At the r²SCAN with half a core hole level, an O atom (neighbours In at 2.13 Å (which has 5 O), In at 2.16 Å (6 O), In at 2.18 Å (6 O)) in amorphous oxide of In and Zn in the atomic ratio 2:1 (defect-free, melt-quenched sample 3, broadened by 1 eV, energy scale aligned to the experimental peak of ZnO) (remark: such values missed their lab check; a learned potential made the glass) shows an O K-edge XANES onset energy at σ = 0.25 Mb of 530.97 eV, a center of mass of the O K-edge XAS spectrum between 528 and 548 eV of 537.98 eV, an energy position of peak 1 of 3 in the O K-edge X-ray absorption near-edge structure of 532.8 eV, an energy of the 2nd of 3 peaks in the O K-edge XANES of 536.3 eV and a photon energy at the 3rd of 3 O K-edge absorption maxima of 538.1 eV.
At the LAK with a full core hole on r²SCAN geometries level, an O atom (neighbours Zn at 1.96 Å (which has 3 O), Ga at 2.03 Å (3 O), In at 2.13 Å (5 O), Zn at 2.19 Å (4 O); 2.96 Å from the defect) at an O vacancy (charge 0; the missing O was bonded to 2 In, 1 Ga and 1 Zn; nearest metals Ga at 1.6 Å, In at 1.9 Å, Zn at 2.3 Å, In at 2.7 Å and Ga at 3.0 Å) in amorphous In-Ga-Zn-O (In:Ga:Zn = 1:1:2) (1 eV smearing, energy calibration from the experimental ZnO peak position) (remark: such values missed their lab check; a learned potential made the glass; includes a lasting rearrangement of the glass) shows an O K-edge XANES onset energy at σ = 0.25 Mb of 531.46 eV, a center of mass of the O K-edge XAS spectrum between 528 and 548 eV of 538.31 eV, an energy position of peak 1 of 2 in the O K-edge X-ray absorption near-edge structure of 532.8 eV and an energy of the 2nd of 2 peaks in the O K-edge XANES of 536.4 eV.
At the LAK with a full core hole on r²SCAN geometries level, an O atom (neighbours Ga at 1.81 Å (which has 4 O), Ga at 1.82 Å (4 O)) in amorphous oxide of In and Ga in the atomic ratio 1:5 (defect-free, melt-quenched sample 8, broadened by 1 eV, energy scale aligned to the experimental peak of ZnO) (remark: such values missed their lab check; a learned potential made the glass) shows an O K-edge XANES onset energy at σ = 0.25 Mb of 531.57 eV, a center of mass of the O K-edge XAS spectrum between 528 and 548 eV of 538.85 eV, an energy position of peak 1 of 5 in the O K-edge X-ray absorption near-edge structure of 534.1 eV, an energy of the 2nd of 5 peaks in the O K-edge XANES of 536.3 eV, a photon energy at the 3rd of 5 O K-edge absorption maxima of 538.2 eV and an O K-edge XAS peak position (4th of 5 peaks) of 541.4 eV.
According to r²SCAN with half a core hole, an O atom (neighbours In at 2.19 Å (which has 5 O), In at 2.22 Å (5 O), In at 2.23 Å (5 O), In at 2.44 Å (6 O)) in amorphous oxide of In and Zn in the atomic ratio 5:1 (defect-free, melt-quenched sample 4, broadened by 1 eV, energy scale aligned to the experimental peak of ZnO) (remark: such values missed their lab check; a learned potential made the glass) has an O K-edge XANES onset energy at σ = 0.25 Mb of 531.32 eV, a center of mass of the O K-edge XAS spectrum between 528 and 548 eV of 537.74 eV and a photon energy at the only peak of the oxygen K-edge X-ray absorption spectrum of 534.0 eV.
According to r²SCAN with a full core hole, an O atom (neighbours Ga at 1.94 Å (which has 6 O), Ga at 1.97 Å (5 O), In at 2.06 Å (5 O); 2.81 Å from the defect) at an O vacancy (charge 0; the missing O was bonded to 2 In and 1 Ga; nearest metals In at 2.2 Å, In at 2.3 Å, Ga at 2.9 Å, In at 3.0 Å and Zn at 3.4 Å) in amorphous In-Ga-Zn-O (In:Ga:Zn = 2:3:1) (1 eV smearing, energy calibration from the experimental ZnO peak position) (remark: such values missed their lab check; a learned potential made the glass; it may ionize in a larger cell) has an O K-edge XANES onset energy at σ = 0.25 Mb of 530.68 eV, a center of mass of the O K-edge XAS spectrum between 528 and 548 eV of 538.79 eV, an energy position of peak 1 of 3 in the O K-edge X-ray absorption near-edge structure of 531.3 eV, an energy of the 2nd of 3 peaks in the O K-edge XANES of 534.8 eV and a photon energy at the 3rd of 3 O K-edge absorption maxima of 540.5 eV.
According to LAK with a full core hole on r²SCAN geometries, an O atom (neighbours Ga at 1.81 Å (which has 4 O), Ga at 1.85 Å (4 O), Zn at 1.96 Å (4 O)) in a-InGaZnO4 at a low density of 4.75 g/cm³ (defect-free, melt-quenched sample 5, broadened by 1 eV, energy scale aligned to the experimental peak of ZnO) (remark: such values missed their lab check; a learned potential made the glass) has an O K-edge XANES onset energy at σ = 0.25 Mb of 532.77 eV, a center of mass of the O K-edge XAS spectrum between 528 and 548 eV of 538.69 eV and a photon energy at the only peak of the oxygen K-edge X-ray absorption spectrum of 535.3 eV.
At the LAK with a full core hole on r²SCAN geometries level, an O atom (neighbours Ga at 1.81 Å (which has 4 O), Zn at 1.91 Å (4 O), Zn at 1.94 Å (4 O)) in amorphous oxide of Ga and Zn in the atomic ratio 2:1 (defect-free, melt-quenched sample 1, broadened by 1 eV, energy scale aligned to the experimental peak of ZnO) (remark: such values missed their lab check; a learned potential made the glass) shows an O K-edge XANES onset energy at σ = 0.25 Mb of 532.30 eV, a center of mass of the O K-edge XAS spectrum between 528 and 548 eV of 538.61 eV, an energy position of peak 1 of 3 in the O K-edge X-ray absorption near-edge structure of 534.7 eV, an energy of the 2nd of 3 peaks in the O K-edge XANES of 536.8 eV and a photon energy at the 3rd of 3 O K-edge absorption maxima of 545.9 eV.
At the r²SCAN with half a core hole level, an O atom (neighbours Ga at 1.93 Å (which has 4 O), Ga at 1.95 Å (5 O), Ga at 1.95 Å (3 O), Zn at 2.37 Å (6 O); 2.67 Å from the defect) at an O vacancy (charge 0; the missing O was bonded to 3 Ga; nearest metals Ga at 1.5 Å, Ga at 1.6 Å, Ga at 2.8 Å, Ga at 3.1 Å and Ga at 3.7 Å) in amorphous oxide of Ga and Zn in the atomic ratio 5:1 (1 eV smearing, energy calibration from the experimental ZnO peak position) (remark: such values missed their lab check; a learned potential made the glass) shows an O K-edge XANES onset energy at σ = 0.25 Mb of 532.86 eV, a center of mass of the O K-edge XAS spectrum between 528 and 548 eV of 538.98 eV, an energy position of peak 1 of 3 in the O K-edge X-ray absorption near-edge structure of 534.8 eV, an energy of the 2nd of 3 peaks in the O K-edge XANES of 537.8 eV and a photon energy at the 3rd of 3 O K-edge absorption maxima of 539.8 eV.
At the LAK with a full core hole on r²SCAN geometries level, an O atom (neighbours Ga at 1.86 Å (which has 4 O), In at 2.03 Å (5 O), In at 2.10 Å (6 O)) in amorphous In-Ga-Zn oxide (In:Ga:Zn = 10:1:1) (defect-free, quenched sample 7, 1 eV broadening, energy scale calibrated to ZnO's measured peak) (remark: such values missed their lab check; a learned potential made the glass) shows an O K-edge XANES onset energy at σ = 0.25 Mb of 531.60 eV, a center of mass of the O K-edge XAS spectrum between 528 and 548 eV of 538.49 eV, an energy position of peak 1 of 2 in the O K-edge X-ray absorption near-edge structure of 533.5 eV and an energy of the 2nd of 2 peaks in the O K-edge XANES of 538.7 eV.
At the r²SCAN with a full core hole level, an O atom (neighbours Zn at 1.97 Å (which has 4 O), Zn at 2.01 Å (4 O), Zn at 2.01 Å (4 O), Zn at 2.10 Å (4 O); 2.02 Å from the defect) at an O vacancy (charge +2; the missing O was bonded to 4 Zn; nearest metals Zn at 1.9 Å, Zn at 2.0 Å, Zn at 2.1 Å, Zn at 2.9 Å and Zn at 3.3 Å) in amorphous oxide of In and Zn in the atomic ratio 1:5 (1 eV smearing, energy calibration from the experimental ZnO peak position) (remark: such values missed their lab check; a learned potential made the glass) shows an O K-edge XANES onset energy at σ = 0.25 Mb of 531.96 eV, a center of mass of the O K-edge XAS spectrum between 528 and 548 eV of 538.44 eV, an energy position of peak 1 of 2 in the O K-edge X-ray absorption near-edge structure of 534.6 eV and an energy of the 2nd of 2 peaks in the O K-edge XANES of 547.2 eV.
At the r²SCAN with a full core hole level, the mean spectrum of 8 random O atoms in amorphous oxide of In and Zn in the atomic ratio 1:1 (defect-free, melt-quenched sample 6, broadened by 1 eV, energy scale aligned to the experimental peak of ZnO) (remark: such values missed their lab check; a learned potential made the glass) shows an O K-edge XANES onset energy at σ = 0.25 Mb of 531.79 eV, a center of mass of the O K-edge XAS spectrum between 528 and 548 eV of 538.37 eV and a photon energy at the only peak of the oxygen K-edge X-ray absorption spectrum of 534.0 eV.
According to LAK with a full core hole on r²SCAN geometries, an O atom (of a hydroxyl; neighbours In at 2.16 Å (which has 5 O), In at 2.36 Å (6 O); H at 0.976 Å; 0.98 Å from the defect) at interstitial H (charge +1; as a hydroxyl; nearest metals In at 2.6 Å, In at 2.6 Å, In at 3.0 Å, In at 3.4 Å and In at 3.4 Å) in amorphous In-Ga oxide (In:Ga = 1:1) (1 eV broadening, energy scale calibrated to ZnO's measured peak) (remark: such values missed their lab check; a learned potential made the glass) has an O K-edge XANES onset energy at σ = 0.25 Mb of 533.02 eV, a center of mass of the O K-edge XAS spectrum between 528 and 548 eV of 538.66 eV and a photon energy at the only peak of the oxygen K-edge X-ray absorption spectrum of 535.4 eV.
According to LAK with a full core hole on r²SCAN geometries, an O atom (neighbours Zn at 1.92 Å (which has 4 O), Zn at 1.94 Å (4 O), Zn at 1.99 Å (4 O), Zn at 2.03 Å (4 O)) in amorphous oxide of Ga and Zn in the atomic ratio 1:5 (defect-free, melt-quenched sample 6, broadened by 1 eV, energy scale aligned to the experimental peak of ZnO) (remark: such values missed their lab check; a learned potential made the glass) has an O K-edge XANES onset energy at σ = 0.25 Mb of 532.36 eV, a center of mass of the O K-edge XAS spectrum between 528 and 548 eV of 538.36 eV, an energy position of peak 1 of 3 in the O K-edge X-ray absorption near-edge structure of 534.9 eV, an energy of the 2nd of 3 peaks in the O K-edge XANES of 536.9 eV and a photon energy at the 3rd of 3 O K-edge absorption maxima of 542.4 eV.
At the LAK with a full core hole on r²SCAN geometries level, an O atom (neighbours Zn at 1.98 Å (which has 4 O), Zn at 2.02 Å (5 O), Ga at 2.03 Å (5 O), In at 2.07 Å (4 O)) in amorphous In-Ga-Zn-O (In:Ga:Zn = 1:3:2) (defect-free, melt-quenched sample 7, broadened by 1 eV, energy scale aligned to the experimental peak of ZnO) (remark: such values missed their lab check; a learned potential made the glass) shows an O K-edge XANES onset energy at σ = 0.25 Mb of 531.98 eV, a center of mass of the O K-edge XAS spectrum between 528 and 548 eV of 538.80 eV, an energy position of peak 1 of 3 in the O K-edge X-ray absorption near-edge structure of 535.1 eV, an energy of the 2nd of 3 peaks in the O K-edge XANES of 538.4 eV and a photon energy at the 3rd of 3 O K-edge absorption maxima of 543.5 eV.
According to LAK with a full core hole on r²SCAN geometries, an O atom (neighbours Ga at 1.88 Å (which has 4 O), Zn at 2.00 Å (4 O), Zn at 2.04 Å (4 O), Zn at 2.10 Å (4 O)) in amorphous In-Ga-Zn-O (In:Ga:Zn = 1:3:6) (defect-free, melt-quenched sample 7, broadened by 1 eV, energy scale aligned to the experimental peak of ZnO) (remark: such values missed their lab check; a learned potential made the glass) has an O K-edge XANES onset energy at σ = 0.25 Mb of 532.44 eV, a center of mass of the O K-edge XAS spectrum between 528 and 548 eV of 538.49 eV and a photon energy at the only peak of the oxygen K-edge X-ray absorption spectrum of 536.6 eV.
According to LAK with a full core hole on r²SCAN geometries, an O atom (neighbours Ga at 1.91 Å (which has 4 O), Ga at 1.92 Å (4 O), In at 2.28 Å (5 O), In at 2.38 Å (6 O)) in amorphous In-Ga-Zn-O (In:Ga:Zn = 1:2:1) (defect-free, melt-quenched sample 5, broadened by 1 eV, energy scale aligned to the experimental peak of ZnO) (remark: such values missed their lab check; a learned potential made the glass) has an O K-edge XANES onset energy at σ = 0.25 Mb of 532.34 eV, a center of mass of the O K-edge XAS spectrum between 528 and 548 eV of 538.52 eV, an energy position of peak 1 of 4 in the O K-edge X-ray absorption near-edge structure of 533.9 eV, an energy of the 2nd of 4 peaks in the O K-edge XANES of 538.7 eV, a photon energy at the 3rd of 4 O K-edge absorption maxima of 542.3 eV and an O K-edge XAS peak position (4th of 4 peaks) of 546.0 eV.